Calculated properties

When MoPdGe2 (P21) is calculated with GGA-PBEsol, the ΔE_f is -0.3 eV per atom.
When CaHfNP (R3m, rhombohedral) is calculated with GGA-PBE, the ΔE_f is -1.3 eV per atom.
We ran GGA-PBE on Sc5Al2As7 (C2/m) and found that its ΔE_f is -1.0 eV per atom.
When ZrNbMn (Imma, orthorhombic) is calculated with r2SCAN+rVV10 (remark: doubtful: it includes the strain energy of another functional's geometry), the ΔE_f is 0.0 eV per atom.
When Ta2Nb4Se15 (Cm) is calculated with rSCAN (remark: doubtful: it includes the strain energy of another functional's geometry), the ΔE_f is -0.6 eV per atom.
We ran DFT-LDA on AgS (F-43m, cubic) and found that its ΔE_f is 0.1 eV per atom.
We ran rSCAN on TiMoN (I-4m2, tetragonal) (remark: doubtful: it includes the strain energy of another functional's geometry) and found that its ΔE_f is -0.9 eV per atom.
We ran r²SCAN on ScLuO3 (R-3c) (remark: doubtful: it includes the strain energy of another functional's geometry) and found that its ΔE_f is -3.7 eV per atom.
We ran GGA-PBE on MgPbZrHfO6 (I-4) (remark: doubtful: it includes the strain energy of another functional's geometry) and found that its ΔE_f is -2.7 eV per atom.
We ran optB86b-vdW on Zr3SiO8 (P2/m, monoclinic) (remark: doubtful: it includes the strain energy of another functional's geometry) and found that its ΔE_f is -3.3 eV per atom.
We ran GGA-PBE on Fe4Co2PtNi (C2/m, monoclinic) and found that its ΔE_f is 0.0 eV per atom.
We ran PBE+D3(BJ) on MgZn3Se4 (R-3m, rhombohedral) (remark: doubtful: it includes the strain energy of another functional's geometry) and found that its ΔE_f is -0.6 eV per atom.
We ran vdW-DF on TiSi3C4 (Pmm2, orthorhombic) (remark: doubtful: it includes the strain energy of another functional's geometry) and found that its ΔE_f is 0.4 eV per atom.
When AuCu9Ga2 (P3m1) is calculated with AM05 (remark: doubtful: it includes the strain energy of another functional's geometry), the ΔE_f is 0.1 eV per atom.
We ran PET-OMAD-S (machine-learned potential) on Ru2CuAl6 (C2/m) and found that its ΔE_f is -0.4 eV per atom.
When B2NSb (R3m, rhombohedral) is calculated with PET-MAD-S 1.6 (machine-learned potential), the ΔE_f is 0.7 eV per atom.